Computed values

Ga2AlP3 in Pm, Sn substituting for Al (site 1 of 2), 1 in 4 | DFT-HSE06 | computed largest energy gap near the Fermi level 1.878 eV | computed gap between the highest occupied and lowest unoccupied levels 0.000 eV
V2In in I4/mmm, (110) surface, 11.2 Å film | DFT-HSE06 | computed Eg 0.00 eV
SnGe in P-4m2, P substituting for Ge (next to 2 Ge and 2 Sn), 1 in 16 | r²SCAN+rVV10+SOC (remark: doubtful: it includes the strain energy of another functional's geometry) | substitution energy 0.32 eV
Y₂Ir₄GeSi₃ in No. 115 | DFT-r2SCAN | a-axis length 4.138 Å | c-axis length 9.830 Å
Y₂Sc₄Sn₃O₂ in No. 139, As_Sn (8-fold site), 1 out of 9 | DFT (LDA) (remark: doubtful: it includes the strain energy of another functional's geometry) | substitution energy -1.37 eV
BaPt₂CuGa₄ in No. 166, (10-10) facet, film 4.9 angstroms in thickness | r²SCAN-L | computed Eg 0.00 eV
Rh₄Ni₂In₂BC in No. 139 | TM | formation enthalpy -0.28 eV atom⁻¹
stannite Cu₂ZnSiTe₄, substitutional vanadium impurity at the Si site, 1 out of 4 | PBEsol+DMFT | max. long-lived d moment (PM state) 2.547 μB | maximum short-time (τ = 0) d-shell moment 2.936 μB